Ag2AlInS2Te2 (space group C2) was studied in TASK, where its calculated direct gap Eg,dir equals 1.900 eV. CdWSe4 (space group P2/c) was studied in LDA (remark: doubtful: it includes the strain energy of another functional's geometry), where its E_f equals -0.19 eV atom⁻¹. Within PET-MAD-S 1.6 (machine-learned potential), V3GaC (space group Cmcm) (remark: without LO-TO splitting) is found to have a highest phonon wavenumber at q = 0 (without LO–TO splitting) of 694 cm^-1. CsBiSe2 (space group R3m) was studied in GGA-PBEsol, where its lattice parameter along the a axis equals 4.284 Å, its unit-cell edge length c equals 24.96 Å, its calculated density equals 6.277 g/cm^3 and its mean nearest-neighbour distance equals 3.098 Å. NbFe3Te4 (space group P-43m) was studied in r²SCAN, where its total magnetic moment per atom equals 1.12 μB per atom. Within HSE, Na2InGaTe4 (space group Amm2) is found to have a calculated energy gap of 1.21 eV. LiSr2AuO4 (space group P4/mmm) ((001) in-plane biaxial strain of +1%) was studied in mBJ, where its me* equals 1.43 m_0. Within PET-OMat-S+D3(BJ) (machine-learned potential), Ga5Al3TeSe7 (space group P3m1) is found to have a B0 of 30 GPa.